r2SCAN gives Li₅PuO₆ (C2/m) a ΔEf of -2.36 eV atom⁻¹.
r2SCAN+rVV10 predicts that K₃GaSe₃ (C2/m) has a ΔEf of -1.26 eV atom⁻¹.
r2SCAN+rVV10 predicts that BaSn₂Te₄ (I422) has a tellurium 5s band centre (filled states only, Fermi level at zero) of -11.43 eV, an occupation n_5p per Te atom of 4.5 and a tellurium 5p band centre (filled states only, Fermi level at zero) of -2.86 eV.
r2SCAN gives Sc₂VRu₃ (Cmmm) an average QTAIM charge of Sc of 1.49 e, an average QTAIM charge of V of 1.11 e and an average QTAIM charge of Ru of -1.36 e.
r2SCAN+rVV10 predicts that MgZnSn₂As₄ (I4̄) has an energy separation between the two highest valence bands of 0.00 eV.
r2SCAN predicts that Y2ScIn2 (P4/mbm) has an Y 4d contribution to N(EF) in states per eV per Y atom of 0.88, a Sc 3d contribution to N(EF) in states per eV per Sc atom of 0.93, an In 5s contribution to N(EF) in states per eV per In atom of 0.004 and an In 5p contribution to N(EF) in states per eV per In atom of 0.26.
HSE06 predicts that Cs₃K₂CeF₉ (P3̄m1) has a computed band gap of 3.60 eV.
r2SCAN gives Ba₂GaO₃F (P4/nmm) a distance between the nearest gallium and oxygen atoms of 1.89 angstrom, a distance between the nearest barium and oxygen atoms of 2.67 angstrom and a distance between the nearest barium and fluorine atoms of 2.76 angstrom.
r2SCAN gives Fe₅Ge₂ (C2/m) an average QTAIM charge of Fe of 0.15 e and an average QTAIM charge of Ge of -0.37 e.
r2SCAN shifted to the HSE06 gap predicts that LiGdS₂ (I4₁/amd) has a photon energy at which the direct absorption coefficient reaches 1 μm⁻¹ of 3.52 eV, a computed E_onset − Eg of 0.57 eV, a photon energy at which the direct absorption coefficient reaches 10 μm⁻¹ of 3.67 eV, an absorption coefficient at 589 nm from direct transitions of 0.00 per μm and an ideal solar cell efficiency for a 0.5 μm thick absorber with direct absorption only of 1.4 %.
r2SCAN gives Y₃RuPt₂ (Cmmm) an ε2^inter(0.5 eV) of 74, an ε2^inter(0.75 eV) of 50, an ε2^inter(1 eV) of 31, an ε2^inter(1.25 eV) of 26, an ε2^inter(1.5 eV) of 21 and an ε2^inter(2 eV) of 12.
r2SCAN gives Sr2NpTiO6 (C2/m) an electron density-of-states effective mass of 3.8 m₀, a 300 K effective density of conduction-band states NC of 1.9e+20 per cm³, an energy separation to the next conduction band of the same spin of 0.04 eV, an effective mass of holes of 9.5 m₀, a density of states effective mass of holes of 14 m₀ and an effective density of states in the valence band at room temperature of 1.3e+21 per cm³.
r2SCAN gives CoPd₄Pt (C2/m) a magnitude of the Co spin magnetic moment with spin-orbit coupling of 2.36 μB, a magnitude of the Pd spin magnetic moment with spin-orbit coupling of 0.28 μB, a magnitude of the Pt spin magnetic moment with spin-orbit coupling of 0.35 μB and a spin contribution to the total magnetic moment with SOC of 3.68 μB per formula unit.
r2SCAN gives Y2ScMg3 (P4/mmm) an average QTAIM charge of Y of 1.00 e, an average QTAIM charge of Sc of 0.88 e and an average QTAIM charge of Mg of -0.96 e.
r2SCAN gives BaCa2Ga (P4/mmm) a ΔEf of -0.22 eV atom⁻¹.
r2SCAN gives HfZr2Ir (I-42m) a net magnetization of 0.07 μB/atom.